alpha-aluminum(III) oxide, point defect Cu_Al, spin state with total moment 1 μB for defect charge -1 and 0 μB for defect charge -2 by DD-r2SCAN -> transition level above valence band (-1/-2) 6.48 eV, transition level below conduction band (-1/-2) 3.67 eV
bixbyite diindium trioxide, (Ti_In–C_O) defect complex, lowest-energy structure taken separately for each charge by DD-r2SCAN (remark: not checked against measurements) -> transition level above valence band (+2/+1) 2.90 eV, pressure coefficient of the transition level's height above the valence band (+2/+1) -18 meV/GPa, pressure coefficient of the transition level's depth below the conduction band (+2/+1) 54 meV/GPa
hafnon (hafnium(IV) silicate), point defect Cu_Hf, spin state with total moment 4 μB for defect charge +1 and 3 μB for defect charge 0 by DFT-HSE06 (remark: the same atoms are lower as another defect; the spin is unsure) -> transition level above valence band (+1/0) 0.51 eV, transition level below conduction band (+1/0) 6.73 eV
2H-WSe2 [P63/mmc], P on Se's site, net spin 1 μB at charge 0 and 0 μB at charge -1 by DFT-r2SCAN (remark: depends on the cell's size; this method missed its lab check) -> transition level above valence band (0/-1) 0.07 eV, transition level below conduction band (0/-1) 1.01 eV
monoclinic zirconium(IV) oxide, point defect Y_Zr, net magnetization 2 μB (q = +1), 1 μB (q = 0), metastable geometry for q = 0 by DD-r2SCAN (remark: the same atoms are lower as another defect; the host itself traps this carrier about as well) -> transition level above valence band (+1/0) 0.83 eV, transition level below conduction band (+1/0) 5.18 eV
ordered Hf0.5Zr0.5O2 [No. 2], point defect Ag_Zr, ordered alloy by G₀W₀@r2SCAN + r2SCAN relaxation energies (remark: less sure for a partly filled d or f shell; the host's gap may be too narrow; not converged with the cell's size; not checked against measurements) -> transition level above valence band (-1/-2) 2.11 eV, transition level above valence band (-2/-3) 2.96 eV
ordered PbZr0.5Ti0.5O3 [No. 160], point defect Pt_Zr by r2SCAN with HSE06 band edges + a polaron self-interaction correction (remark: spin-orbit coupling matters here, and is left out; less sure for a partly filled d or f shell; may be too deep; a charge may not be stable; the host's gap is unsure) -> transition level above valence band (+1/0) 0.71 eV, transition level below conduction band (+1/0) 3.17 eV
zinc-blende SiGe [F-43m], B on Ge's site next to a vacancy of Ge, an ordered alloy, net spin 1 μB at charge 0 and 0 μB at charge -1 by DD-r2SCAN (remark: the same atoms are lower as another defect; the spin is unsure) -> transition level above valence band (0/-1) 0.43 eV, transition level below conduction band (0/-1) 0.67 eV
disilicon dinitride oxide [No. 36], (V_Si–V_O) defect complex, lowest-energy structure taken separately for each charge by DD-r2SCAN (remark: the spin is unsure; not checked against measurements) -> transition level above valence band (0/-1) 3.29 eV, pressure coefficient of the transition level's height above the valence band (0/-1) 23 meV/GPa, pressure coefficient of the transition level's depth below the conduction band (0/-1) 41 meV/GPa
elemental silicon-I, (Bi_Si–Bi_Si) defect complex, spin state with total moment 1 μB for defect charge +1 and 0 μB for defect charge 0 by DFT-r2SCAN (remark: one charge is never the lowest (negative U); it has rearranged away from the named sites; the pair isn't bound at some charges; this method missed its lab check) -> transition level above valence band (+1/0) 0.63 eV, transition level below conduction band (+1/0) 0.14 eV
4H-SiC [P63mc], C on Si's site next to F on C's site, on the hexagonal site of Si and the quasi-cubic site of C, net spin 0 μB at charge +1 and 1 μB at charge 0 by DFT-r2SCAN (remark: may be a broken-symmetry spin state; this method missed its lab check) -> transition level above valence band (+1/0) 1.62 eV, transition level below conduction band (+1/0) 0.99 eV
ordered In0.25Al0.75P [No. 215], point defect Pb_In, ordered alloy by DD-RSH-CAM (remark: spin-orbit coupling matters here, and is left out; a lower state may be missing; this method missed its lab check) -> transition level above valence band (+1/0) 1.96 eV, transition level below conduction band (+1/0) 0.59 eV, transition level above valence band (0/-1) 2.35 eV, transition level below conduction band (0/-1) 0.19 eV
cassiterite (tin(IV) oxide), (H_i–Zn_Sn) defect complex, lowest-energy structure taken separately for each charge by DD-r2SCAN (remark: not checked against measurements) -> transition level above valence band (0/-1) 1.65 eV, pressure coefficient of the transition level's height above the valence band (0/-1) -4 meV/GPa, pressure coefficient of the transition level's depth below the conduction band (0/-1) 58 meV/GPa
baddeleyite-type hafnium(IV) oxide, (H_i–Ca_Hf) defect complex, net magnetization 0 μB (q = +1), 1 μB (q = 0), metastable geometry for q = 0 by DD-r2SCAN (remark: one charge is never the lowest (negative U)) -> transition level above valence band (+1/0) 1.41 eV, transition level below conduction band (+1/0) 5.17 eV
Co on Zr's site in free-standing monolayer 1T-ZrS2 by r2SCAN+rVV10 (remark: such values missed their lab check) -> transition level above valence band (0/-1) 0.47 eV, transition level below conduction band (0/-1) 1.06 eV, transition level relative to the vacuum level (0/-1) -6.33 eV, transition level above valence band (-1/-2) 1.50 eV, transition level below conduction band (-1/-2) 0.04 eV, transition level relative to the vacuum level (-1/-2) -5.30 eV
beta-Ga2O3 [C2/m], N on O's site next to interstitial H, on the O site with 3 Ga neighbours at a mean 1.87 Å, net spin 0 μB at charge +2 and 1 μB at charge +1, in a metastable form at charge +1 by DFT-r2SCAN (remark: one charge is never the lowest (negative U); the pair isn't bound at some charges; this method missed its lab check) -> transition level above valence band (+2/+1) 0.32 eV, transition level below conduction band (+2/+1) 2.71 eV
ordered GeSe0.75S0.25 [No. 2], point defect Ti_i, ordered alloy by G₀W₀@r2SCAN + r2SCAN+rVV10 relaxation energies (remark: a lower state may be missing; less sure for a partly filled d or f shell; a charge may not be stable; not converged with the cell's size; not checked against measurements) -> transition level above valence band (+4/+3) 0.18 eV
wurtzite aluminium nitride [No. 186], (V_N–Be_Al) defect complex, spin state with total moment 1 μB for defect charge +1 and 0 μB for defect charge 0 by DD-r2SCAN -> transition level above valence band (+1/0) 2.35 eV, transition level below conduction band (+1/0) 4.30 eV
rutile (titanium(IV) oxide), point defect Pd_Ti, spin state with total moment 0 μB for defect charge 0 and 1 μB for defect charge -1 by HISS (remark: depends on the cell's size; this method missed its lab check) -> transition level above valence band (0/-1) 2.21 eV, transition level below conduction band (0/-1) 1.95 eV
CuAu-I ordered In0.5Ga0.5As [No. 115], point defect Ta_Ga, spin state with total moment 0 μB for defect charge +2 and 1 μB for defect charge +1 by HISS (remark: this method missed its lab check) -> transition level above valence band (+2/+1) 0.10 eV, transition level below conduction band (+2/+1) 0.84 eV
ordered Ga0.75Al0.25P [No. 215], point defect Ru_i, ordered alloy by DD-RSH-CAM (remark: a lower state may be missing; less sure for a partly filled d or f shell; a charge may not be stable; this method missed its lab check) -> transition level above valence band (0/-2) 2.25 eV, transition level below conduction band (0/-2) 0.13 eV
ordered Sc0.125Al0.875N [No. 8], point defect Pd_Al, ordered alloy, Wyckoff position 2a, coordinated by 4 N at an average distance of 1.91 Å by DFT-HSE06 (remark: less sure for a partly filled d or f shell; the host's gap may be too narrow) -> transition level above valence band (+2/+1) 0.51 eV, transition level below conduction band (+2/+1) 4.83 eV, transition level above valence band (+1/0) 1.35 eV, transition level below conduction band (+1/0) 4.00 eV, transition level above valence band (0/-1) 2.15 eV, transition level below conduction band (0/-1) 3.20 eV
ordered Mg0.5Zn0.5O [No. 26], point defect Mo_Mg, ordered alloy by DFT-HSE06 (remark: a less sure level; may be too deep; less sure for a partly filled d or f shell; a charge may not be stable; the host's gap may be too narrow) -> transition level above valence band (+2/+1) 3.64 eV, transition level below conduction band (+2/+1) 0.22 eV, transition level above valence band (+1/0) 3.72 eV, transition level below conduction band (+1/0) 0.14 eV
Fe interstitial in a-Si3N4, energetically preferred site of each cell, arithmetic mean over cells by r2SCAN+rVV10 on r2SCAN geometries (remark: not checked against measurements; a learned potential made the glass; the guest binds to a flaw of the glass in some cells; charge or spin leaves the guest in some cells; an electronic state is unsure) -> transition level above valence band (+1/0) 1.51 eV, transition level above valence band (0/-1) 2.21 eV
cristobalite-like germanium(IV) selenide [No. 122], point defect Pt_Ge by r2SCAN+rVV10 with HSE06 band edges (remark: spin-orbit coupling matters here, and is left out; less sure for a partly filled d or f shell; a lower state may be missing) -> transition level above valence band (+1/0) 0.37 eV, transition level below conduction band (+1/0) 2.01 eV, transition level above valence band (0/-1) 1.05 eV, transition level below conduction band (0/-1) 1.32 eV
β-trisilicon tetranitride [No. 176], (C_N–B_Si) defect complex, N site surrounded by 3 Si atoms averaging 1.74 Å away, m_tot(q = -1) = 1 μB, m_tot(q = -2) = 0 μB, q = -1 not in its ground-state configuration by DFT-r2SCAN (remark: the pair isn't bound at some charges; this method missed its lab check) -> transition level above valence band (-1/-2) 2.51 eV, transition level below conduction band (-1/-2) 2.48 eV
S_ad on free-standing ML InSe by dielectric-dependent range-separated hybrid r2SCAN (remark: the defect holds the carrier little better than the perfect sheet does; the same atoms are lower as another defect; a charge is only barely stable; such values missed their lab check) -> transition level above valence band (+1/0) 0.30 eV, transition level below conduction band (+1/0) 2.88 eV, transition level relative to the vacuum level (+1/0) -6.65 eV
cubic BAs [F-43m], Sc on B's site, net spin 1 μB at charge +1 and 0 μB at charge 0 by DD-r2SCAN (remark: it has rearranged away from the named sites) -> transition level above valence band (+1/0) 0.15 eV, transition level below conduction band (+1/0) 1.73 eV
argutite (germanium(IV) oxide), point defect Cu_Ge, spin state with total moment 3 μB for defect charge 0 and 2 μB for defect charge -1 by HISS (remark: this method missed its lab check) -> transition level above valence band (0/-1) 0.97 eV, transition level below conduction band (0/-1) 4.07 eV
zinc-blende ZnS [F-43m], P on Zn's site by r2SCAN with HSE06 band edges (remark: a charge may not be stable; the host's gap may be too narrow) -> transition level above valence band (-1/-2) 3.14 eV, transition level below conduction band (-1/-2) 0.23 eV
wurtzite zinc monoxide [No. 186], point defect Bi_Zn, spin state with total moment 1 μB for defect charge +2 and 0 μB for defect charge +1 by DD-r2SCAN -> transition level above valence band (+2/+1) 0.81 eV, transition level below conduction band (+2/+1) 2.54 eV